Computed values

Q: What does r2SCAN give for monoclinic Ba<sub>2</sub>LuO<sub>5</sub> (#3)?
A: The computed minimum direct band gap is 0.14 eV.

Task: estimate the r2SCAN+rVV10 result for Bi3O4 (C2/c).
Answer: formation energy -1.2 eV per atom

Q: What does r2SCAN give for monoclinic PdRu<sub>2</sub>O<sub>4</sub> (#14)?
A: The volumetric mass density is 7.80 g/cm³, the energy relative to competing phases is 164 meV/atom, the atomization energy per atom is 4.87 eV per atom and the density of states at the Fermi energy is 0.43 per eV per atom.

Task: estimate the r2SCAN+rVV10 result for orthorhombic Zn<sub>2</sub>GaSbN<sub>4</sub> (#33).
Answer: formation energy -0.2 eV per atom

Q: What does r2SCAN give for trigonal CsFeMoO<sub>5</sub> (#152)?
A: The cell volume per atom is 21 A^3/atom.

Task: estimate the r2SCAN result for orthorhombic YMgFe<sub>2</sub> (#51) (remark: the magnetic order is undecided).
Answer: largest local moment 2.88 μB, net magnetization 0.71 T, abs((N_↑ − N_↓)/(N_↑ + N_↓)) at E<sub>F</sub> 25 % and E(lowest non-FM order) − E(FM) 0.0 meV per magnetic atom

Q: What does r2SCAN+U give for Mg7VO8 (R-3m)?
A: The spin-spiral energy gain over the lowest collinear state is 10.4 meV per magnetic atom, the turn angle per unit length of the magnetic spiral is 403 ° per nm, the spin-spiral period is 9 Å and the spin-spiral turn angle between the closest neighbors that turn, measured from collinear alignment is 60 °.

Task: estimate the r2SCAN result for tetragonal Mn<sub>3</sub>MoN<sub>4</sub> (#121).
Answer: formation energy -0.6 eV per atom

Task: estimate the r2SCAN result for trigonal ReN (#164).
Answer: cell volume per atom 10 A^3/atom

Task: estimate the r2SCAN+U result for Ni3SiO5 (R-3).
Answer: formation energy -1.7 eV per atom

Task: estimate the r2SCAN result for tetragonal Sr<sub>2</sub>N<sub>2</sub>S (#141).
Answer: volumetric mass density 3.87 g/cm³, energy relative to competing phases 16 meV/atom and atomization energy per atom 4.59 eV per atom

Q: What does r2SCAN give for tetragonal HfMnCoAl (#129)?
A: The largest local moment is 3.06 μB, the net magnetization is 0.34 T and the abs((N_↑ − N_↓)/(N_↑ + N_↓)) at E<sub>F</sub> is 58 %.

Task: estimate the r2SCAN result for monoclinic Ni<sub>2</sub>ZrS<sub>4</sub> (#8).
Answer: largest local moment 1.32 μB and net magnetization 0.00 T

Q: What does r2SCAN+U+rVV10 give for trigonal BiNi<sub>3</sub>O<sub>6</sub> (#163)?
A: The cell volume per atom is 11 A^3/atom.

Q: What does r2SCAN give for orthorhombic Mg<sub>3</sub>TcRuIn<sub>5</sub> (#63) (no spin)?
A: The volumetric mass density is 6.31 g/cm³, the atomization energy per atom is 3.10 eV per atom and the density of states at the Fermi energy is 0.284 per eV per atom.

Q: What does r2SCAN+DMFT at 600 K give for Sr7Ni2Pd15 (P-3m1) (double counting: following, bands: r2scan, kelvin: 600)?
A: The minimum of the magnetic-ion character at the VBM and at the CBM (DMFT, 0 if gapless or if the gap is set by a wide band) is 0.00 %.